First-principles data

Ir–hfac bond cleavage on Ir(111) (Ir(hfac)(CO)* → Ir(CO)* + hfac*), hfac: hexafluoroacetylacetonate by rev-vdW-DF2 (remark: DFT didn't follow the whole path) → transition-state Ir–O bond length for the bond being broken 3.19 Å, TS imaginary mode frequency with a frozen slab (absolute value) 19 1/cm, net atomic Bader charges summed over the adsorbate in the transition state -0.96 e, zero-point energy correction to the forward activation energy -0.05 eV
reaction Ir(CH3C(O)CHC(CH2)O)* → Ir* + CH3C(O)CHC(CH2)O* on Al/Ir-terminated IrAl(110) by rev-vdW-DF2 (remark: an earlier saddle may be higher; the saddle is mainly another motion than the bond's breaking) → transition-state Ir–O bond length for the bond being broken 2.56 Å, TS imaginary mode frequency with a frozen slab (absolute value) 56 1/cm, net atomic Bader charges summed over the adsorbate in the transition state -1.74 e, zero-point energy correction to the forward activation energy 0.01 eV